Calculated properties

Within MACE-MPA-0 (machine-learned potential), ScTiCu4Ga2 (space group P4/mmm) is found to have an elastic tensor component C44 of 39.60 GPa, a Poisson's ratio (Voigt–Reuss–Hill average) of 0.376, a polycrystalline longitudinal sound velocity of 4.473 km/s, a speed of sound (shear waves, polycrystal) of 1.995 km/s and an elastic-constant Debye temperature TD of 274.5 K.
Ti2HfZrRh12 (space group I4/mmm) was studied in PET-OMat-S (machine-learned potential), where its elastic tensor component C44 equals 150.4 GPa, its Poisson's ratio (Voigt–Reuss–Hill average) equals 0.277, its polycrystalline longitudinal sound velocity equals 5.745 km/s, its speed of sound (shear waves, polycrystal) equals 3.189 km/s and its elastic-constant Debye temperature TD equals 430.5 K.